DFT results

At the PET-MAD-S 1.6 (machine-learned potential) level, Ga2AlTi6N3 (space group C2/m) (remark: without LO-TO splitting) shows an ω_max(Γ) of 598 1/cm.

At the PET-OMat-S (machine-learned potential) level, SnPdCuAu (space group Ama2) (remark: without LO-TO splitting) shows an ω_max(Γ) of 171 1/cm.